crystal  case  functional  remark  result
BuNH2 adsorbed on amorphous HfO2 with 6.7 OH per nm²  coverage 0.84 per nm², intact  ωB97M-V//r2SCAN+rVV10  not checked against measurements; one small patch, and a learned potential made the glass  adsorbate binding energy E$_{b}$ (more negative = stronger binding) -1.58 eV
isolated P⁰–Ti⁰ atom pair  lowest-energy electronic solution found, head-on encounter, energy as E$_{CM}$  scalar-relativistic MP2  not checked against measurements  r$_{min}$(E = 10 eV) 1.409 Å; r$_{min}$(E = 30 eV) 1.177 Å; r$_{min}$(E = 100 eV) 0.925 Å; r$_{min}$(E = 300 eV) 0.688 Å; r$_{min}$(E = 1000 eV) 0.4469 Å; r$_{min}$(E = 3000 eV) 0.2919 Å
amorphous indium gallium zinc oxide with an atomic ratio of In:Ga:Zn = 5:1:6  Zn atom (with a share of the trapped electrons; neighbours O at 1.97, 1.97 and 2.00 Å; nearest metal In at 2.56 Å; 2.48 Å from the defect) at an O vacancy holding one H (charge -1; as H on metal; the missing O was bonded to 2 In and 2 Zn; nearest metals Zn at 1.9 Å, In at 2.1 Å, In at 2.1 Å, Zn at 2.5 Å and In at 3.2 Å)  HSE06 ΔSCF on r2SCAN geometries  not checked against measurements; a learned potential made the glass; it may ionize in a larger cell; metals trap two of the electrons, and in HSE06 such forms are almost never as stable as charge +1; without the cell's charged background, about 0.2 eV higher per unit of positive charge  Zn 2p core-level binding energy shift relative to the Zn average in the defect-free film -0.07 eV
O vacancy in a-Ga$_{2}$O$_{3}$  Fermi level at the conduction band edge, relative to ½O$_{2}$  r2SCAN  a learned potential made the glass; not checked against measurements  standard deviation across samples of the minimum formation energy over all sites, charge +2 0.31 eV; standard deviation across samples of the minimum formation energy over all sites, charge 0 0.12 eV
a-Al$_{2}$O$_{3}$ between two TiN(001) contacts (5.2 extra O/nm²)  O atom (bonded to 3 Al at 1.77 to 1.90 Å; 2.4 Å from the defect's centre; 4.1 Å into the amorphous Al2O3 from the electrode's outer plane) at an O vacancy (3.8 Å into the amorphous Al2O3 from the electrode's outer plane) in a stack  PBEsol ΔSCF on r2SCAN geometries  atoms' shifts narrowly missed their lab check; one small model of the interface; the stack has a lower, rebuilt form; the shift's zero is unsure by a few tenths of an eV  O 1s core-level shift relative to the mean binding energy 3 to 5.5 Å from the metal in defect-free amorphous Al$_{2}$O$_{3}$ 0.84 eV; initial-state O 1s binding-energy shift with respect to the mean peak position 3–5.5 Å from the metal in amorphous Al$_{2}$O$_{3}$ without the defect 0.82 eV; final-state contribution to the O 1s core-level shift relative to the average line 3 to 5.5 Å from the metal in defect-free amorphous Al$_{2}$O$_{3}$ 0.02 eV
a-WO$_{3}$ surface (4.1 OH nm⁻²) representing the native oxide of tungsten  tricarbonyl(trimethylenemethane)ruthenium adsorbed on a full inhibitor layer of butylphosphonic acid (bound by BuPO3H2 + OH* → PC4H10O3* + H2O; 1.4 per nm²), 1.46 nm² periodic slab model  r2SCAN+rVV10  not checked against measurements; one patch of a glass that a learned potential made  adsorption energy of the intact molecule, negative when bound -0.74 eV
the gas-phase reaction BBr3 + H2O → BBr2(OH) + HBr  -  transition-state theory on PBE0-D3(BJ)  not checked against measurements; the barrier from the reactants' complex may be much higher  lg(k′/s⁻¹) at 200 °C and 100 Pa coreactant partial pressure, pseudo-first-order 0.6; lg(k′/s⁻¹) at 300 °C and 100 Pa coreactant partial pressure, pseudo-first-order 1.0; lg(k′/s⁻¹) at 400 °C and 100 Pa coreactant partial pressure, pseudo-first-order 1.3
amorphous In-Ga-Zn oxide (In:Ga:Zn = 1:2:1)  In atom (neighbours O at 2.06, 2.15, 2.15 and 2.35 Å; H at 1.86 Å; nearest metal Ga at 2.92 Å; 1.86 Å from the defect) at an O vacancy holding one H (charge 0; as H on metal; the missing O was bonded to 2 In and 1 Ga; nearest metals Zn at 1.7 Å, Ga at 1.9 Å, In at 2.4 Å, In at 2.5 Å and In at 3.8 Å)  r2SCAN  a learned potential made the glass; it may ionize in a larger cell; this form is never the stable one in HSE06  site-projected s spin magnetisation (PAW sphere) 0.060 electrons; on-site p spin magnetisation within the PAW radius 0.048 electrons; l = 2 spin population in the atom's PAW augmentation sphere 0.007 electrons
reaction of H$_{2}$SO$_{4}$ with Si(OSiH$_{3}$)F$_{2}$–OSiH$_{3}$ (model compound for SiO$_{2}$) that cleaves the Si–O linkage in aqueous solution  microsolvated by 3 additional H2O, c(preassociated etchant) = 1 mol/L, associative path  r2SCAN-D4/SMD//B3LYP-D4  this method missed its lab check  Gibbs free energy of the reactant complex relative to the separated reactants at 25 °C 33.4 kJ/mol; ΔG of TS1 for Si-O bond formation at 25 °C with respect to the separate reactants 58.9 kJ/mol; Gibbs free energy of the first intermediate (adduct) relative to the separated reactants at 25 °C 51.3 kJ/mol; Gibbs energy ΔG of the 2nd intermediate (addition complex) relative to the infinitely separated reactants at 25 °C 69.0 kJ/mol; free energy of the product complex with respect to the isolated reactants at 25 °C 50.2 kJ/mol
surface reaction SiF* + H* → HF* + Si* on the Si-terminated tetragonal MoSi$_{2}$(112) surface  -  r2SCAN+rVV10//rev-vdW-DF2  not checked against measurements; the surface itself rearranges  reaction energy for separately adsorbed reactants and products 1.60 eV
second transition state in the aqueous cleavage of the Ge-Te bond of GeH2(OH)-TeGeH3 (a cluster model of GeTe) by acid hydrolysis with H3O⁺  3 further explicit waters, etchant at 1 mol/L, direct path with no adduct; at this point: Ge-O forms and Ge-Te breaks  ωB97M-V/SMD//B3LYP-D4  -  Wiberg index of the scissile Ge–Te bond to the leaving group 0.79; intrinsic atomic orbital (IAO) charge on the Ge center 0.85 e; partial charge on the leaving tellurium from intrinsic atomic orbital analysis 0.39 e; Wiberg index of the developing Ge···O bond 0.07
reaction Al(Cp)* → Al* + (Cp)* on Al/Rh-terminated RhAl(110)  -  harmonic transition-state theory on RPBE//rev-vdW-DF2  DFT didn't follow the whole path  lg(k$_{fwd}$/s⁻¹) at 200 °C -4.4; lg(k$_{fwd}$/s⁻¹) at 300 °C -1.5; lg(k$_{fwd}$/s⁻¹) at 400 °C 0.5; log10 of the backward rate constant in site⁻¹ s⁻¹ at 300 °C and unit coverages 10.6; common logarithm of the reaction probability per molecule striking the surface from the gas at 300 °C 0.0